an SnS-type monolayer of SnSiSeTe (Si and Te above, Sn and Se below), relaxed from a polar start; DFT (PBEsol) (remark: not checked against measurements; another form is lower than the polar one); metal-ion effective charge averaged over its polar off-centering 7.0 e